NbSiAs (P4/nmm, #129), (100)-oriented surface, 6.9-Å-thick slab | DFT-PBE (remark: doubtful: it includes the strain energy of another functional's geometry) | surface energy per unit area 1.84 J/m²
SnGe₂N₄ (P2₁/m, #11), (010)-oriented surface, 6.4-Å-thick slab | DFT-PBEsol (remark: doubtful: it includes the strain energy of another functional's geometry) | surface energy per unit area 1.75 J/m²
Ti2CN (R-3m), (10-10) surface, 4.3 Å film | PET-OMat-S (machine-learned potential) | surface energy per unit area 3.50 J/m²
ordered Mg₀.₂₅Cd₀.₂₅Zn₀.₅O (Amm2, #38), (010)-oriented surface, 3.9-Å-thick slab | DFT (r2SCAN) | surface energy per unit area 2.84 J/m²
CsAg₃S₂ (C2/m, #12), (100)-oriented surface, 7.3-Å-thick slab | PET-OMAD-S+D3(BJ) (machine-learned potential) | surface energy per unit area 0.88 J/m²
CdCuSe₂ (R3m, #160), (112̄0)-oriented surface, 6.0-Å-thick slab | DFT-PBEsol | surface energy per unit area 0.43 J/m²
ordered W₀.₅Mo₀.₅O₂ (Cmmm, #65), (100)-oriented surface, 3.5-Å-thick slab | DFT-PBEsol | surface energy per unit area 1.83 J/m²
barium monosilicide (BaSi) (Cmcm, #63), (001)-oriented surface, 16.4-Å-thick slab | PET-OMat-S (machine-learned potential) | surface energy per unit area 0.46 J/m²
Au₂InGa₂ (P6₃/mmc, #194), (0001)-oriented surface, 6.6-Å-thick slab | DFT-PBE | surface energy per unit area 0.59 J/m²
zinc-blende gallium bismuthide (F4̄3m, #216), (110)-oriented surface, 6.7-Å-thick slab | DFT-PBEsol | surface energy per unit area 0.44 J/m²
CoCuAl₂ (P4/mmm, #123), (110)-oriented surface, 6.1-Å-thick slab | DFT (r2SCAN) (remark: doubtful: it includes the strain energy of another functional's geometry) | surface energy per unit area 1.86 J/m²
RuAuGe₂ (Pmn2₁, #31), (100)-oriented surface, 3.7-Å-thick slab | PW91 (remark: doubtful: it includes the strain energy of another functional's geometry) | surface energy per unit area 0.83 J/m²
TiW₃ (Cmmm, #65), (010)-oriented surface, 6.7-Å-thick slab | PET-OMAD-S (machine-learned potential) | surface energy per unit area 3.08 J/m²
CoAl3 (Pm-3m), (111) surface, 10.9 Å film | DFT-PBEsol | surface energy per unit area 0.98 J/m²
tantalum pentoxide (Ta₂O₅) (Cmmm, #65), (100)-oriented surface, 5.8-Å-thick slab | DFT (r2SCAN) | surface energy per unit area 0.81 J/m²
vacancy-ordered double perovskite cesium hexachlorotungstate(IV) (Fm3̄m, #225), (110)-oriented surface, 7.2-Å-thick slab | vdW-DF-C09 (remark: doubtful: it includes the strain energy of another functional's geometry) | surface energy per unit area 0.29 J/m²